Simulation summary

[transition-state theory on rev-vdW-DF2//r²SCAN+rVV10] bare TiN(100), reaction [C2H6N]* + WCl5 → Cl* + [C2H6N]WCl4* at a full inhibitor layer of bis(dimethylamino)dimethylsilane (bound by SiMe2(NMe2)2 → SiC4H12N* + C2H6N*; 1.1 per nm²), 1.78 nm² cell, gas at 10 Pa (remark: not checked against measurements; from a constrained structure, not a true saddle; its electronic state is in doubt; no saddle was found; with estimated vibrations): log10 of the reaction probability at 400 °C = 0.0